DFT results

Within B2GP-PLYP-D3(BJ)//ωB97X-D3(BJ), gaseous BH2(AsH3) (name: (arsine)dihydridoboron) (remark: not checked against measurements) is found to have an anion vertical detachment energy (the anion is rearranged) of 3.19 eV.

Within r²SCAN, a Ga atom (bonded to 5 O; 2.97 Å from the defect) at interstitial H (charge -1; as H on metal; nearest metals In at 1.8 Å, Ga at 3.0 Å, Ga at 3.0 Å, In at 3.0 Å and Zn at 3.1 Å) in amorphous InGaZnO4 of low density (4.75 g/cm³) (remark: not checked against measurements; a learned potential made the glass; usually not the lowest form at this charge; without the cell's charged background, about 0.2 eV higher per unit of positive charge; with the core hole its sign may differ) is found to have an initial-state Ga 1s binding-energy shift (relative to its element's mean in the defect-free film) of -0.15 eV and an initial-state Ga 1s binding-energy shift (relative to the same atom without the defect) of -0.09 eV.

Boron-site aluminum (Al_B) in h-boron nitride was studied in r2SCAN+rVV10 with HSE06 band edges (remark: a further charge may be stable), where its highest stable charge equals 1 e and its lowest stable charge equals -2 e.

Within DD-PBE0, one F atom replacing one O atom in amorphous Ga-Zn oxide (Ga:Zn atomic ratio 1:1) (parent site O, CN = 3: Ga (1.80 Å), Zn (1.85 Å), Zn (1.96 Å)) (remark: a learned potential made the glass; not checked against measurements; one site in one model; includes a lasting rearrangement of the glass) is found to have a reaction energy of filling the O vacancy (negative if favourable) (from ½F2, charge 0 when empty and +1 when filled, Fermi level at the conduction band minimum) of -2.87 eV and a reaction energy of filling the O vacancy (negative if favourable) (from ½F2, charge +2 when empty and +1 when filled, Fermi level at the conduction band minimum) of -5.50 eV.

Within transition-state theory on r2SCAN+rVV10, MoCl5 adsorbed on a full inhibitor layer of benzotriazole (bound by benzotriazole + NH2* → C6H4N3* + NH3; 3.4 per nm²) on a-Si₃N₄ surface bearing 4.3 NH₂ groups and 4.3 NH groups per nm² (A = 1.16 nm² per cell) (remark: not checked against measurements; one patch of a glass that a learned potential made; the slab has a lower form; with estimated vibrations) is found to have a Arrhenius activation energy of molecular desorption (400 °C) of 0.57 eV, a log10 of the prefactor of molecular desorption in s⁻¹ (400 °C) of 16.5, a log10 of the rate constant of molecular desorption in s⁻¹ (250 °C) of 11.0, a log10 of the rate constant of molecular desorption in s⁻¹ (400 °C) of 12.3 and a log10 of the rate constant of molecular desorption in s⁻¹ (550 °C) of 13.0.

Within r2SCAN + transition-state theory, oxygen vacancy in amorphous In–Zn–O (In:Zn = 1:3) (153-atom model no. 2) (remark: a learned potential made the glass; not checked against measurements) is found to have an activation energy of the defect's diffusivity (charge +2, 100 to 400 °C) of 1.40 eV and a log10 of the diffusivity's Arrhenius prefactor in cm²/s (charge +2, 100 to 400 °C) of 0.0.

Within rev-vdW-DF2, SiHCl₃(ads) on bare cubic-phase TaN(100), distorted (molecularly adsorbed at 0.65 per nm²) (remark: the same calculation in r2SCAN+rVV10 missed its lab check; partly dissociated, with a bond stretched by over 18%; the thin slab distorts; the surface is metastable, as it has a lower form; at best metastable, as a reacted form is lower in r2SCAN+rVV10) is found to have an adsorption energy (negative if bound) of -2.77 eV.

One Kr atom in HfSiO₄ in the amorphous state (most favorable site in one cell, center to nearest glass atom 3.24 Å before insertion, shortest contact after insertion 3.31 Å for Kr–O, no thermal motion) was studied in r2SCAN+rVV10 (remark: a learned potential made the glass), where its Bader charge of Kr equals 0.01 e, its largest displacement of an atom of the glass equals 0.07 Å and its strain energy of the glass equals 0.02 eV.

The reaction Si-CH3 + NH3 → Si-NH2 + CH4 of one molecule with one Si-CH3 bond in amorphous hydrogenated silicon carbide (a-SiC:H) containing 42 at.% hydrogen (Si₄₀C₄₄H₆₀ model) (at a representative 1.89 Å Si–C bond, with the attacked Si coordinated by 4 C, and the leaving C by 3 H and 1 Si at 104°, 109° and 122° to that bond) was studied in r2SCAN+rVV10 (remark: the glass is a bond-switching model), where its zero-point correction to the energy of the molecule beside the bond before it reacts (relative to the free gas and the empty glass) equals 0.04 eV, its zero-point correction to the transition-state energy (relative to the free gas and the empty glass) equals -0.02 eV and its zero-point correction to the reaction energy (from the free gas and the empty glass, with the by-product removed to the gas) equals -0.01 eV.

Within PBEsol ΔSCF on r2SCAN+rVV10 geometries, an O atom (in C6H21HfN3O4Ta; bonded to Ta and Hf) of the adsorbed product of the step Ta-O-H* + Hf(NMe2)4 → Ta-O-Hf(NMe2)3* + HNMe2 (earlier: TaCl5 binds at O-H and loses Cl as HCl, then H2O replaces the grafted group's Cl with OH, releasing HCl (four times)) on hydroxylated α-cristobalite SiO₂(101) (single silanols, 4.9 OH/nm²) (surface coverage 0.61 nm⁻²) (remark: its lab check passed, but had no case like this; the product may have lower forms) is found to have a core-level O 1s binding energy (from the vacuum level of the adsorbate-free surface, calibrated to one measured line) of 536.35 eV and a core-level O 1s binding-energy shift (relative to the substrate's own line) of -1.59 eV.

Within HSE, a V atom occupying the molybdenum site next to adsorbed atomic hydrogen in a single 2H-MoS₂ layer in vacuum (remark: such sites, shapes and spins missed their lab check) is found to have a net spin moment (charge -1) of 1 μB, a distance from the V atom to its nearest neighbour, S (charge -1) of 2.29 Å, a Bader charge of the V atom (charge -1) of 1.45 e, a distance from the H atom to its nearest neighbour, S (charge -1) of 1.36 Å and a Bader charge of the H atom (charge -1) of 0.04 e.

Rh4 cluster adsorbed on clean alpha-MoO₃(010) (before reaction with the surface) was studied in rev-vdW-DF2 (remark: the same calculation in r2SCAN+rVV10 missed its lab check; an atom lies within the surface), where its energy of the heaped or upright form less the flat-lying form equals 0.08 eV.